Simulation summary

Task: estimate the rVV10 result for C4N5Se3 (P-1) (at 4.5 GPa).
Answer: density of states within about 0.4 eV of the Fermi level 0.157 states/eV per atom

Q: What does DFT (r2SCAN) give for ZnIr2YLa (Pmmn) (at 6 GPa)?
A: The density of states within about 0.4 eV of the Fermi level is 0.516 states/eV per atom.

Task: estimate the vdW-DF result for GaPd8Ru2 (C2/m).
Answer: density of states within about 0.4 eV of the Fermi level 1.099 states/eV per atom

Task: estimate the mBEEF result for MoNbSi2C4 (P3m1) (P3m1 chemical order, 40% hetero-pairs).
Answer: density of states within about 0.4 eV of the Fermi level 0.440 states/eV per atom